compound, space group, case, theory, remark, magnetic moment [μB per atom]
BiMn₅Ni₂O₁₂, #8, -, PBE+U, -, 1.10
C14 ZrMn₂, #194, under uniaxial strain of +1.5% in the [112̄0] direction, r2SCAN meta-GGA, doubtful, 0.58
FeCr2PtO6, Cmmm, -, r2SCAN meta-GGA, -, 1.02
CuV₂Se₄, #227, lattice parameters set to CuCr₂Se₄ values, DFT-LDA, -, 0.40
HfVO₄, #65, +3% isotropic strain within the (001) plane, DFT (PBEsol), -, 0.17
Li4RuIrO6, C2, +1.6% biaxial strain in the (010) plane, DFT (PBEsol), -, 0.25
Co₃NiSiPb, #156, under uniaxial strain of -0.5% in the [0001] direction, r²SCAN+rVV10, -, 0.61
SrCoNO2, P4/mmm, -, revPBE, -, 0.07
AuNi₉In₂, #65, at p = 6 GPa, r2SCAN meta-GGA, -, 0.32
MoWCo₄, #216, -, DFT (PBEsol), -, 0.26
EuCu₁₂Zn, #226, -, PBE+U, -, 0.51
CoMnV₂O₇, #5, under uniaxial strain of +3% in the [010] direction, rev-vdW-DF2, -, 0.70